When gaseous Sb(tBu)2 (name: bis(tert-butyl)antimony) is calculated with ωB97M-V//ωB97X-D3(BJ) (remark: not checked against measurements), the adiabatic ionization energy is 6.97 eV.
When gaseous ScCpH (name: (cyclopentadienyl)hydridoscandium) is calculated with ωB97M-V//ωB97X-D3(BJ) (remark: not checked against measurements), the adiabatic ionization energy is 5.91 eV.
When gaseous YH(tBu) (name: (tert-butyl)hydridoyttrium) is calculated with ωB97M-V//ωB97X-D3(BJ) (remark: not checked against measurements), the adiabatic ionization energy is 5.35 eV.
When gaseous Ga(NH2)(NHtBu)2 (name: amidobis(tert-butylamido)gallium) is calculated with B2GP-PLYP-D3(BJ)//ωB97X-D3(BJ) (remark: not checked against measurements), the adiabatic ionization energy is 7.58 eV.
We ran ωB97M-V//ωB97X-D3(BJ) on gaseous BCpMe (name: (cyclopentadienyl)(methyl)boron) (remark: not checked against measurements) and found that its adiabatic ionization energy is 4.41 eV.
When gaseous SbH2(NiPr2) (name: (diisopropylamido)dihydridoantimony) is calculated with CCSD(T)//ωB97X-D3(BJ) (remark: not checked against measurements; the ion is at best metastable), the adiabatic ionization energy is 7.26 eV, the adiabatic electron affinity is -0.21 eV and the anion vertical detachment energy is 1.05 eV.